DFT results

crystal, space group, system, theory, remark, result
trigonal BGaP2, "P3m1, #156", -, revPBE, -, hole mass (harmonic mean over directions) 0.319 m_e; shear modulus (Hill average) 73.22 GPa; Young's modulus (Hill average) 176.2 GPa; elastic constant C11 190.1 GPa; elastic constant C12 45.40 GPa
orthorhombic Ge2N2O, "Imm2, #44", -, PBE+D3, -, hole mass (harmonic mean over directions) 1.430 m_e
orthorhombic BaHf2O6Pb, "Pmm2, #25", -, r2SCAN+rVV10, doubtful, hole mass (harmonic mean over directions) 1.584 m_e
HfPbSi2O8, Imm2, at 5 GPa, SCAN, -, hole mass (harmonic mean over directions) 1.658 m_e
trigonal AsCdIZn, "P3m1, #156", -, PBEsol+D3(BJ), -, hole mass (harmonic mean over directions) 0.141 m_e
cubic perovskite F3RbZn, -, -, PW91, doubtful, hole mass (harmonic mean over directions) 1.239 m_e
MgZnSe2, R3m, -, DFT-LDA, -, hole mass (harmonic mean over directions) 0.285 m_e
tetragonal Al2O6PbZr, "I-42m, #121", -, mBJ, doubtful, hole mass (harmonic mean over directions) 0.876 m_e
K2NiF4-type Ca2O4Si, -, "(110) biaxial strain, ε = +2%", vdW-DF-cx, doubtful, hole mass (harmonic mean over directions) 1.108 m_e
rhombohedral InNaO2, "R-3m, #166", uniaxially strained by +2% along [11-20], LAK, doubtful, hole mass (harmonic mean over directions) 1.684 m_e
ZrSnO4, Pc, -, PBEsol+U, -, hole mass (harmonic mean over directions) 2.381 m_e
pyrochlore Lu2O7Ti2, "Fd-3m, #227", -, MS2, -, hole mass (harmonic mean over directions) 1.182 m_e
orthorhombic CdSSe4Zn4, "Imm2, #44", -, r²SCAN, -, hole mass (harmonic mean over directions) 0.294 m_e
CsBMo2O8, P-3m1, -, r²SCAN, doubtful, hole mass (harmonic mean over directions) 2.200 m_e
ordered GeSe0.5Te0.5, -, "two-dimensional structure, strained +0.5% along both in-plane axes", r²SCAN, -, hole mass (harmonic mean over directions) 0.159 m_e
Li2Co3TaO8, R-3m, -, GGA-PBEsol, -, hole mass (harmonic mean over directions) 2.505 m_e